According to r²SCAN on r²SCAN+rVV10 geometries, a C atom (in C12H29N3Ta; bonded to 3 H and C; one of 7 alike) of the adsorbed product of the step O-H* + Ta(NtBu)(NEt2)3 → O-Ta(NtBu)(NEt2)2* + HNEt2 on amorphous HfO₂ bearing 6.7 OH groups per square nanometer (0.84 nm⁻² coverage) (remark: one small patch, and a learned potential made the glass; the product may have lower forms) has a Q_Bader of C (ground state) of 0.05 e, a final-state Bader charge of C, including the core-hole charge of -1.08 e, a screening electrons gained by the adsorbate with the core hole (Bader count, which overstates charge transfer) of 0.09 and an initial-state C 1s CLS range over like atoms (max − min) of 0.61 eV.
According to r²SCAN on r²SCAN+rVV10 geometries, a C atom (bonded to 3 H and C; 3.8 Å above the adsorbate-free surface's top heavy atom) of intact adsorbed AlEt3 on adsorbate-free Co (0001) facet (1.19 nm⁻² coverage) (remark: partly dissociated, with a bond stretched by over 18%; at best metastable, as a reacted form is lower; the hole is probably overscreened in this small cell) has a final-state Bader charge of C, including the core-hole charge of -1.09 e and a screening electrons gained by the adsorbate with the core hole (Bader count, which overstates charge transfer) of 0.50.
According to r²SCAN on r²SCAN+rVV10 geometries, a C atom (in a molecule with no bond to the surface; bonded to 2 O and C) of intact adsorbed EtCOOH on hydroxylated α-Al2O3(0001), with 15.3 bridging OH per nm² (coverage 0.73 per nm²) (remark: less sure, as electrons probably drifted into a level that the hole pulls down) has a final-state Bader charge of C, including the core-hole charge of 0.47 e and a screening electrons gained by the adsorbate with the core hole (Bader count, which overstates charge transfer) of 0.14.
At the r²SCAN on r²SCAN+rVV10 geometries level, a C atom (in CH4AlO; bonded to 3 H and Al) of the adsorbed product of the step O-AlMe2* + H2O → O-AlMe(OH)* + CH4 (earlier: AlMe3 monomer binds at O-H and loses Me as CH4) on hydroxylated hexagonal La₂O₃(0001) with a surface OH concentration of 10.0 × 10¹⁴ cm⁻² (0.83 nm⁻² coverage) (remark: one of several forms of this termination; the surface is metastable, as it has a lower form; the product may have lower forms) shows a Q_Bader of C (ground state) of -0.69 e.
At the r²SCAN on r²SCAN+rVV10 geometries level, a C atom (bonded to 3 H and C; one of 2 alike) of intact adsorbed iPrOH on adsorbate-free Pd (111) facet (0.95 nm⁻² coverage) shows a Q_Bader of C (ground state) of 0.00 e, a final-state Bader charge of C, including the core-hole charge of -1.11 e, a screening electrons gained by the adsorbate with the core hole (Bader count, which overstates charge transfer) of 0.31 and an initial-state C 1s CLS range over like atoms (max − min) of 0.10 eV.
According to r²SCAN on r²SCAN+rVV10 geometries, a C atom (bonded to 3 F and C; one of 2 alike) of intact adsorbed hexafluoroacetylacetone (enol) on clean (10-10) surface of AlN (1.08 nm⁻² coverage) (remark: at best metastable, as a reacted form is lower; less sure, as electrons probably drifted into a level that the hole pulls down) has a final-state Bader charge of C, including the core-hole charge of 0.76 e and a screening electrons gained by the adsorbate with the core hole (Bader count, which overstates charge transfer) of 0.32.
At the r²SCAN on r²SCAN+rVV10 geometries level, a C atom (bonded to O and 2 C) of intact adsorbed hexafluoroacetylacetone (enol) on a-Si₂N₂O carrying 1.7 NH₂, 3.4 OH and 3.4 NH groups per square nanometre (0.85 nm⁻² coverage) (remark: one small patch, and a learned potential made the glass; the surface is metastable, as it has a lower form; at best metastable, as a reacted form is lower) shows a Q_Bader of C (ground state) of 0.53 e, a final-state Bader charge of C, including the core-hole charge of -0.49 e and a screening electrons gained by the adsorbate with the core hole (Bader count, which overstates charge transfer) of 0.18.
At the r²SCAN on r²SCAN+rVV10 geometries level, a C atom (bonded to 2 H, C and P) of intact adsorbed BuPO3H2 on Ru(0001) slab with an ordered (2×2) overlayer of O adatoms in threefold hcp positions (¼ monolayer) (0.57 nm⁻² coverage) shows a Q_Bader of C (ground state) of -0.61 e, a final-state Bader charge of C, including the core-hole charge of -1.36 e and a screening electrons gained by the adsorbate with the core hole (Bader count, which overstates charge transfer) of 0.23.